An H atom (neighbours In at 1.81 Å (which has 4 O), In at 2.23 Å (5 O); nearest O at 2.47 and 2.49 Å) at interstitial H (charge -1; as H on metal; nearest metals In at 1.8 Å, In at 2.2 Å, In at 2.5 Å, Ga at 3.0 Å and Ga at 3.2 Å) in amorphous In-Ga oxide (In:Ga = 1:1) was studied in HSE06 on r²SCAN geometries (remark: such values missed their lab check, which had only other elements; a learned potential made the glass; usually not the lowest form at this charge), where its quadrupole coupling C_Q of ²H equals 0.042 MHz and its field-gradient asymmetry η equals 0.36.